[rVV10] orthorhombic HfTe5 in Cmcm, Na replacing Hf (Na_Hf), on 1 of 6 sublattice sites: substitution energy = 2.15 eV
[DFT (r2SCAN)] tetragonal Pt3TaMg2 in P4/mmm, Cd replacing Mg (Cd_Mg), on 1 of 8 sublattice sites: substitution energy = 0.91 eV
[MACE-MPA-0 (machine-learned potential)] hexagonal BiCuCa in P6_3mc, Te replacing Bi (Te_Bi), on 1 of 8 sublattice sites: substitution energy = -0.81 eV
[DFT-PBEsol] monoclinic Al6Ru5 in C2/m, Zn replacing Al (Zn_Al) (13-fold site), on 1 of 18 sublattice sites: substitution energy = 1.43 eV
[SevenNet-l3i5 (machine-learned potential)] rhombohedral In2YKCl6 in R3, Ti replacing Y (Ti_Y), on 1 of 4 sublattice sites: substitution energy = 2.89 eV
[DFT (r2SCAN)] trigonal MoP in P3m1, In replacing Mo (In_Mo), on 1 of 18 sublattice sites: substitution energy = 4.21 eV
[DFT-PBEsol] tetragonal Pt2BaAs2 in I4/mmm, Ge replacing As (Ge_As), on 1 of 10 sublattice sites: substitution energy = 0.10 eV
[hybrid DFT (HSE06)] rhombohedral Al4GaAg2 in R-3m, Pb replacing Ag (Pb_Ag), on 1 of 8 sublattice sites: substitution energy = 1.36 eV
[r2SCAN+rVV10] CoPd3Ni4 in C2/m, Zn substituting for Co, 1 in 4 (remark: doubtful: it includes the strain energy of another functional's geometry): substitution energy = -0.73 eV
[DFT-PBEsol] orthorhombic Pd3B in Pnma, Cu replacing Pd (Cu_Pd) (13-fold site), on 1 of 24 sublattice sites: substitution energy = 0.38 eV
[DFT (r2SCAN)] LuTaO4 in P2/c, Se substituting for O (4-fold site), 1 in 16: substitution energy = 5.61 eV
[optB88-vdW] rhombohedral GaAl3Sb3As in R3m, Pb replacing Ga (Pb_Ga), on 1 of 4 sublattice sites (remark: doubtful: it includes the strain energy of another functional's geometry): substitution energy = 1.10 eV
[DFT-PBEsol] orthorhombic GaLa2Te in Cmcm, Al replacing Ga (Al_Ga), on 1 of 8 sublattice sites: substitution energy = 0.49 eV
[hybrid DFT (HSE06)] monoclinic Zn6Mg2S7Se in Pm, P replacing S (P_S) (site 1 of 7), on 1 of 14 sublattice sites (remark: doubtful: it includes the strain energy of another functional's geometry): substitution energy = 2.84 eV
[DFT (r2SCAN)] orthorhombic CrMg3N4 in Pmn2_1, O replacing N (O_N) (site 2 of 3), on 1 of 16 sublattice sites: substitution energy = -3.10 eV
[DFT-PBEsol] rhombohedral LaMg8Sb6 in R-3, Pb replacing Sb (Pb_Sb), on 1 of 12 sublattice sites (remark: doubtful): substitution energy = 0.85 eV